Calculated properties

Within GGA-PBEsol, B2 RhAl is found to have a volume of 13.1 Å³ per atom.